First-principles data

[an optimally tuned hybrid with spin-orbit coupling] wurtz-stannite Cu2HgSiS4: theoretical bandgap energy = 1.87 eV